First-principles data

## a-InZnO (In:Zn = 2:1), In atom (bonded to 6 O; 3.86 Å from the defect) at interstitial H (charge -1; as H on metal; nearest metals In at 1.8 Å, In at 1.8 Å, In at 3.2 Å, In at 3.5 Å and In at 3.6 Å)
HSE06 on r²SCAN geometries results
remark: such values missed their lab check, which had only other elements; a learned potential made the glass; usually not the lowest form at this charge; includes a lasting rearrangement of the glass
¹¹⁵In quadrupole coupling C_Q (eQV_zz/h): -132 MHz

## a-InGaO (In:Ga = 2:1), In atom (bonded to 5 O; to 6 O without the defect; 2.87 Å from the defect) at interstitial H (charge -1; as a hydroxyl; nearest metals In at 2.6 Å, In at 2.6 Å, In at 2.6 Å, Ga at 2.8 Å and In at 2.9 Å)
r²SCAN results
remark: such values missed their lab check, which had only other elements; a learned potential made the glass; it may ionize in a larger cell; metals trap two of the electrons, and in HSE06 such forms are almost never as stable as charge +1
¹¹⁵In quadrupole coupling C_Q (eQV_zz/h): 240 MHz
electric-field-gradient (EFG) asymmetry η: 0.25

## a-InZnO (In:Zn = 5:1), In atom (bonded to 5 O; 3.15 Å from the defect) at interstitial H (charge +1; as a hydroxyl; nearest metals In at 2.6 Å, In at 2.8 Å, In at 2.9 Å, In at 2.9 Å and In at 3.1 Å)
HSE06 on r²SCAN geometries results
remark: such values missed their lab check, which had only other elements; a learned potential made the glass
¹¹⁵In quadrupole coupling C_Q (eQV_zz/h): -201 MHz

## amorphous multicomponent oxide with In, Ga and Zn cations in a mole ratio of 3:2:1, In atom (neighbours O at 2.08, 2.10, 2.26, 2.30 and 2.61 Å; H at 1.83 Å; nearest metal In at 3.44 Å; 1.83 Å from the defect) at interstitial H (charge -1; as H on metal; nearest metals In at 1.8 Å, In at 1.9 Å, Zn at 3.0 Å, In at 3.2 Å and Ga at 3.2 Å)
HSE06 on r²SCAN geometries results
remark: such values missed their lab check, which had only other elements; a learned potential made the glass; usually not the lowest form at this charge; includes a lasting rearrangement of the glass
¹¹⁵In quadrupole coupling C_Q (eQV_zz/h): 207 MHz
electric-field-gradient (EFG) asymmetry η: 0.42